First-principles data

hydrogen in copper with 10000 ppm of titanium at 150°C by VASP (PBEsol) → migration barrier height 0.410 eV, binding energy to the trapping centre 0.100 eV
H in Al with 2000 ppm Y at 150 °C by DFT (PBE) → migration barrier height 0.152 eV, binding energy to the trapping centre 0.236 eV
hydrogen at 25 °C in palladium with 1000 vacancies per million lattice sites by VASP (PBEsol) → migration barrier height 0.318 eV, binding energy to the trapping centre 0.182 eV, log10 of the apparent Sieverts constant in mol m⁻³ Pa^(−1/2) 5.92, log10 of the permeability P in mol m^-1 s^-1 Pa^-0.5 -6.898
hydrogen in rhodium with 5 ppm of iridium at 160°C by DFT (PBE) → migration barrier height 0.480 eV, binding energy to the trapping centre -0.0126 eV